First-principles data

## NaLi2Ba3SbBi2 (Imm2, No. 44)
r2SCANh results
remark: doubtful: it includes the strain energy of another functional's geometry
energy relative to the Amm2 ordering: 0.304 meV/atom

## W2Ru (I4/mmm)
LDA results
density of states within about 0.2 eV of the Fermi energy: 1.080 states/eV per atom
average vF: 4.457 10⁵ m/s

## Sc4PtNi2Sn (R-3m, No. 166)
HSEsol results
bulk elastic modulus: 117 GPa

## Ni4Cu3 (I4/mmm), +1.5% biaxial strain in the (001) plane, other dimensions held
PBEsol+DMFT results
max. long-lived d moment (PM state): 0.307 μB
maximum instantaneous local moment of a d shell: 1.017 μB
quasiparticle mass enhancement: 2.199

## SbAsTe3 (P21/m)
r2SCAN results
average of the 6 shortest interatomic distances from the Sb site: 3.101 Å

## AgCu3Ga3 (I4mm), on the lattice of AgCu3Al3
BLYP results
remark: doubtful
density of states within about 0.2 eV of the Fermi energy: 0.260 states/eV per atom

## CaVF5 (Immm)
SevenNet-0 (machine-learned potential) results
remark: not the ground state
average volume per atom: 15.6 Å³ per atom

## Ba2ZnO2Cl2 (C2/m, No. 12)
PBEsol+D3(BJ) results
calculated band gap: 3.81 eV

## PbSn2MgS4 (P2/m, No. 10)
PET-OMAD-S (machine-learned potential) results
ΔEf: -0.69 eV per atom

## pyrochlore Pb2Ta2O7
HSE06 results
average volume per atom: 14.0 Å³ per atom

## ZrPt2Ni (I4/mmm, No. 139)
r2SCAN results
density of states within about 0.4 eV of the Fermi energy: 0.675 states/eV per atom

## GaAlBAs2P (P2_1, No. 4)
PBEsol results
remark: doubtful: it relaxed to a cell whose proportions differ from the given one's by over 8%
energy relative to the C2 ordering: -0.152 meV/atom

## Sn5Cd2Se3Te4 (Imm2)
PBEsol results
average volume per atom: 27.9 Å³ per atom

## Ir4AgCu (Amm2), +2.4% uniaxial strain along [010]
r2SCAN+SOC results
calculated band gap: 0.00 eV

## ordered WS0.5Se1.5 (P3m1, No. 156)
GFN1-xTB (tight binding) results
average volume per atom: 18.3 Å³ per atom

## Zn2ScPd3 (P4/mmm, No. 123)
PET-OMat-S (machine-learned potential) results
remark: without LO-TO splitting
highest phonon wavenumber at q = 0 (without LO–TO splitting): 251 cm^-1

## MnCu5P (P4/mmm, No. 123)
PBEsol results
ΔEf: 0.10 eV per atom

## V5MnFe4 (P4/mmm, No. 123)
r2SCAN results
remark: doubtful
average volume per atom: 13.0 Å³ per atom

## Ta3TiC2Ge2 (P3m1, No. 156)
rev-vdW-DF2 results
remark: doubtful: it includes the strain energy of another functional's geometry
ΔEf: -0.64 eV per atom

## Sr2MnO3 (C2/c), -2% biaxial strain in the (001) plane
r2SCAN results
remark: not the ground state
magnetic moment per atom: 0.83 μB per atom

## Hf5TaAlC3 (P3m1, No. 156)
r2SCAN-L results
density of states within about 0.2 eV of the Fermi energy: 0.537 states/eV per atom

## LiNbIrIn (F-43m)
r2SCAN results
bulk elastic modulus: 167 GPa

## Co4Ni3 (I4/mmm, No. 139)
MACE-MPA-0 (machine-learned potential) results
GH: 108.2 GPa
E_VRH: 277.9 GPa
c11: 380.6 GPa
c12: 91.74 GPa
c13: 165.2 GPa
c33: 328.8 GPa

## Ti3MoCN (Amm2, No. 38)
vdW-DF2 results
density of states within about 0.2 eV of the Fermi energy: 0.537 states/eV per atom

## Fe5BGe2 (I4/mcm, No. 140), biaxial ε∥ = +1%, (100) plane
r2SCAN results
density of states within about 0.4 eV of the Fermi energy: 0.624 states/eV per atom
spin polarization P close to the Fermi level: -48.81 %
max. atomic spin moment ms: 2.520 μB
ΔE vs. the undeformed cell: 1.532 meV/atom
average in-plane stress (tensile positive): 2.237 GPa

## ZnSb2SeSCl2 (Cm, No. 8)
PBEsol results
remark: doubtful
ε(0): 21.7

## V3Al2C2N3 (R3m)
PBEsol results
density of states within about 0.2 eV of the Fermi energy: 0.376 states/eV per atom

## MnGeF4 (R-3m)
r2SCANh results
calculated band gap: 4.67 eV

## Ag2CuF4 (Cmce, No. 64)
HSE06 results
calculated band gap: 2.61 eV

## Ba2CaRuO6 (I4/m, No. 87)
MACE-MPA-0 (machine-learned potential) results
remark: not the ground state; without LO-TO splitting
highest phonon wavenumber at q = 0 (without LO–TO splitting): 702 cm^-1

## SnCdS2 (P-3m1, No. 164)
r2SCAN results
lowest optical phonon frequency at Γ (imaginary shown as negative): 31.89 cm^-1

## Zr2FeSi3 (P63/mmc)
SOGGA11 results
average volume per atom: 15.1 Å³ per atom